First-principles data

DFT (r2SCAN) gives ZnAg2SiO4 (I-4) (remark: signs depend on the cell's orientation) a second harmonic generation (SHG) coefficient d14 of -16.7 pm/V and a second harmonic generation (SHG) coefficient d31 of -0.29 pm/V.
DFT (r2SCAN) gives CuCNH2S2 (P2_12_12_1) (remark: signs depend on the cell's orientation) a second harmonic generation (SHG) coefficient d14 of -0.69 pm/V.
DFT (r2SCAN) gives Ti2Zn3O7 (Cmc2_1) (remark: signs depend on the cell's orientation) a second harmonic generation (SHG) coefficient d33 of -14.2 pm/V, a second harmonic generation (SHG) coefficient d32 of -4.84 pm/V and a second harmonic generation (SHG) coefficient d31 of -4.75 pm/V.
DFT (r2SCAN) predicts that RbHSeO4 (rubidium hydrogen selenate) (P1) (remark: signs depend on the cell's orientation) has a second harmonic generation (SHG) coefficient d32 of 0.03 pm/V, a second harmonic generation (SHG) coefficient d13 of 0.02 pm/V, a second harmonic generation (SHG) coefficient d23 of -0.01 pm/V and a second harmonic generation (SHG) coefficient d12 of 0.00 pm/V.
DFT (r2SCAN) predicts that AgCNH2S2 (I-42d) (remark: signs depend on the cell's orientation) has a second harmonic generation (SHG) coefficient d14 of -11.3 pm/V.
DFT (r2SCAN) predicts that Al2InP3 (Cc) (remark: signs depend on the cell's orientation) has a second harmonic generation (SHG) coefficient d33 of 32.8 pm/V, a second harmonic generation (SHG) coefficient d11 of -23.2 pm/V, a second harmonic generation (SHG) coefficient d12 of 23.2 pm/V, a second harmonic generation (SHG) coefficient d32 of -16.1 pm/V, a second harmonic generation (SHG) coefficient d31 of -16.0 pm/V and a second harmonic generation (SHG) coefficient d13 of 0.46 pm/V.
DFT (r2SCAN) predicts that Se2S (C2) (remark: signs depend on the cell's orientation) has a second harmonic generation (SHG) coefficient d16 of 121 pm/V, a second harmonic generation (SHG) coefficient d22 of -44.7 pm/V, a second harmonic generation (SHG) coefficient d23 of 27.7 pm/V and a second harmonic generation (SHG) coefficient d14 of 9.20 pm/V.
DFT (r2SCAN) gives δ-zinc chloride (remark: signs depend on the cell's orientation) a second harmonic generation (SHG) coefficient d33 of 1.53 pm/V, a second harmonic generation (SHG) coefficient d31 of -0.86 pm/V and a second harmonic generation (SHG) coefficient d32 of -0.73 pm/V.